Calculated properties

Formula & Symmetry & Case & Method & Remark & Total magnetic moment per atom [μB per atom] & measured \\
\hline
D022 Pd3V & I4/mmm & under biaxial strain of +2% in the (001) plane, other dimensions fixed & hybrid DFT (HSE06) & doubtful: the cells may be in different spin or electronic states, so their differences needn't come from the stated change & 0.65 & - \\
ScMnFe3Co & R3m & - & DFT (PBEsol) & - & 1.66 & - \\
MnW3 & Cmmm & - & hybrid DFT (HSE06) & - & 0.81 & - \\
Mn4CdMgTe6 & P3m1 & - & HSEsol & not the ground state & 1.67 & - \\
Mn4NbTi & F-43m & - & DFT (PBEsol) & - & 0.35 & - \\
GaNi2Nb & Fm-3m & at the lattice parameters of VNi2Ga & DFT (PBEsol) & - & 0.00 & - \\
Heusler SnCo2Mn & - & -3% strain applied along the [110] axis & r2SCAN+rVV10 & - & 1.29 & unstrained SnCo2Mn (Fm-3m): saturation moment per atom = 1.24 μB (low temperature compared to Tc, SQUID magnetometry) \\
Ag3AuTi2 & P4mm & - & HSEsol & - & 0.18 & - \\
Mn3Cd2SSe4 & R3m & - & hybrid DFT (HSE06) & not the ground state & 1.50 & - \\
CoLaSi2 & Cmcm & - & DFT (r2SCAN) & - & 0.18 & - \\
Mn2LuSi2 & I4/mmm & - & optB88-vdW+U & - & 0.65 & - \\
karelianite (vanadium trioxide) & - & (10-10)-plane biaxial strain: -3.6% & PBEsol+SOC & - & 0.49 & - \\